Formula & Case & Functional & Remark & Result \\
\hline
polar o-ZrO$_2$ co-doped with cation-site Y (3.12%) and anion-site H (1.56%) & stress-free, one quasi-random Zr31YO63H cell, single domain, axis 1 the long one and 3 along the polarization as counted from fluorite & r²SCAN+rVV10 & - & piezoelectric tensor component e33 at fixed internal coordinates 0.64 C/m²; e33, ionic part -2.25 C/m²; clamped-ion elastic stiffness C33 417 GPa \\
ZnO (wurtzite), Al content 4.17% of cation sites, compensating cation vacancies 2.08% of cation sites & stress-free, one quasi-random Zn45Al2O48 cell, single domain & r²SCAN+rVV10 & - & piezoelectric tensor component e33 at fixed internal coordinates -0.65 C/m²; e33, ionic part 2.01 C/m²; clamped-ion elastic stiffness C33 316 GPa \\
polar orthorhombic (Pca21) ZrO2 with Si on 3.12% of the cation sites and Ti on 3.12% of the cation sites & stress-free, one quasi-random Zr30SiTiO64 cell, single domain, axis 1 the long one and 3 along the polarization as counted from fluorite & r²SCAN+rVV10 & the polar phase is strongly distorted; functionals disagree widely & piezoelectric tensor component e33 at fixed internal coordinates 0.50 C/m²; e33, ionic part -2.89 C/m² \\
wurtzite-type GaN with chromium substituted on 4.17% of the cation sites & stress-free, one quasi-random Ga46Cr2N48 cell, single domain & r²SCAN+rVV10 & the gap is narrow, which makes responses unsure & piezoelectric tensor component e33 at fixed internal coordinates -0.86 C/m²; e33, ionic part 1.73 C/m²; clamped-ion elastic stiffness C33 457 GPa \\